Calculated properties

LiMgSn2Ta3WO16 (space group P1) was studied in r²SCAN, where its ρ_calc equals 7.54 g cm⁻³ and its energy of cohesion equals 6.23 eV/atom.
K4MnNb2Te8 (space group P-1, #2) was studied in r2SCAN+rVV10, where its mean atomic volume equals 37.8 A^3/atom.